Crystal; Symmetry; Case; Theory; Remark; Rigid ΔW_sep per H atom (doped minus pure crystal) [eV]; Maximum traction under rigid separation (estimated at the r2SCAN peak-traction opening) [GPa]; Relative change in peak traction compared with the pure crystal, estimated at the r2SCAN peak opening [%]
rhodium (Rh); Fm-3m; cleavage along a (111) plane decorated with H interstitials, 31.98 H per nm² or 2 per primitive cell of the plane, neutral cell, cut between atomic planes 2.19 Å apart; r²SCAN+rVV10 on r²SCAN geometries; "not checked against measurements; the guests' form in the crystal is probably only metastable"; -0.37; 24.0; -34.9
Ru; P63/mmc; cleavage through a sheet of interstitial H in the (0001) plane, 7.9 H per nm² or 1 per 2 primitive cells of the plane, neutral cell, cut between atomic planes 2.13 Å apart; PBEsol on rescaled r²SCAN geometries; not checked against measurements; -0.96; 36.8; -12.5